DFT results

At the LAK on r2SCAN geometries level, an O atom (bonded to 2 Ga and 1 Zn; 3.73 Å from the defect) at interstitial H (charge -1; as a hydroxyl; nearest metals Ga at 2.4 Å, In at 2.4 Å, Zn at 2.4 Å, In at 2.7 Å and Ga at 3.4 Å) in amorphous InGaZnO4 (cooled at 3 K/ps) (remark: such values missed their lab check; a learned potential made the glass; metals trap two of the electrons, and in HSE06 such forms are almost never as stable as charge +1; includes a lasting rearrangement of the glass) shows a ¹⁷O C_Q of -3.37 MHz.